r2SCAN+D4 run on WMo2Se6 (No. 187) finished: calculated band gap = 1.12 eV
DFT-HSE06 run on Li8GeO6 (R-3) finished: calculated band gap = 6.23 eV